According to r2SCAN, cubic Co2Si3P (No. 224) has a density ρ of 5.22 g/cc, an E_coh of 4.82 eV atom⁻¹ and an electronic DOS g(EF) of 0.245 per eV per atom.
At the r2SCAN level, trigonal In2SeS2 (No. 164) shows a density ρ of 4.68 g/cc, a ΔE vs. competing phases of 28 meV per atom and an E_coh of 3.36 eV atom⁻¹.
According to r²SCAN+rVV10, monoclinic Ba2FeS4 (barium iron sulfide) (No. 11) has a density ρ of 4.28 g/cc, a ΔE vs. competing phases of 28 meV per atom, an E_coh of 4.72 eV atom⁻¹ and an electronic DOS g(EF) of 0.16 per eV per atom.
According to r2SCAN, monoclinic Sc2Hf4TiTaN10 (No. 8) has a density ρ of 9.47 g/cc, an E_coh of 7.06 eV atom⁻¹ and an electronic DOS g(EF) of 0.057 per eV per atom.